Simulation summary

We ran r2SCAN on Na₂BeSiSe₄ (Pc) and found that its hole polaron level above the VBM is 1.01 eV and its STH binding energy is 0.21 eV. When ordered Sr₀.₅Ca₀.₅O₂ (C2) is calculated with r2SCAN, the hole polaron level above the VBM is 2.34 eV and the STH binding energy is 0.98 eV.